Computed values

With DFT-r2SCAN, we obtain for Mn$_{3}$Fe$_{2}$Ge$_{3}$ (P6$_{3}$/mcm) a volume dependence of the magnetic moment, ∂ln m/∂ln V of 0.72 and a hydrostatic bulk modulus of 116 GPa.

With DFT-r2SCAN, we obtain for Mn$_{3}$Rh$_{4}$Si (I4/mmm) a volume dependence of the magnetic moment, ∂ln m/∂ln V of 0.40 and a hydrostatic bulk modulus of 195 GPa.

Calculations on Y4Ni13C4 (Cmmm) with DFT-r2SCAN yield a volume dependence of the magnetic moment, ∂ln m/∂ln V of 6.38 and a hydrostatic bulk modulus of 170 GPa.

With DFT-r2SCAN, we obtain for VFe4Co (P4/mmm) a volume dependence of the magnetic moment, ∂ln m/∂ln V of 0.99 and a hydrostatic bulk modulus of 165 GPa.

With DFT-r2SCAN, we obtain for V$_{2}$RhIr (Cmmm) a volume dependence of the magnetic moment, ∂ln m/∂ln V of 9.46 and a hydrostatic bulk modulus of 251 GPa.

With r2SCAN+rVV10, we obtain for Mn2RhTe6 (P-31m) a volume dependence of the magnetic moment, ∂ln m/∂ln V of 0.66 and a hydrostatic bulk modulus of 36.8 GPa.

With DFT-r2SCAN, we obtain for Sr6AlRu2O12 (C2/m) a volume dependence of the magnetic moment, ∂ln m/∂ln V of 0.11 and a hydrostatic bulk modulus of 135 GPa.

Calculations on Ba$_{5}$Ga$_{2}$As (I4/mcm) with DFT-r2SCAN yield a volume dependence of the magnetic moment, ∂ln m/∂ln V of 0.40 and a hydrostatic bulk modulus of 24.0 GPa.